Q: What does rev-vdW-DF2 give for the band of the bend of OH bonded to Si (mixed with the Si-O stretch of OH bonded to Si; the higher in wavenumber of 2 such; one mode per cell) at the reacting site after the step O-HfI3* + H2S → O-HfI2(SH)* + HI (earlier: HfI4 binds at O-H and loses I as HI) on α-cristobalite SiO2(101) with 4.9 single silanols per nm² (1.6 nm² cell) (remark: such values missed their lab check in r2SCAN+rVV10; the product may have lower forms)?
A: The harmonic wavenumber is 991 cm-1.